Simulation summary

| Formula | Symmetry | Theory | Remark | Electron effective mass m* [m_e] |
|---|---|---|---|---|
| Fr₄K₂IBr₅ | Cm, monoclinic | r²SCAN | - | 0.36 |
| CsNaK₂I₄ | P2/m, monoclinic | r²SCAN | - | 0.35 |
| Hf₂H₄Se₃S | Cm, monoclinic | HSE06+D3(BJ) | doubtful | 0.49 |
| scheelite LuNbO4 | I41/a | N12 | - | 2.29 |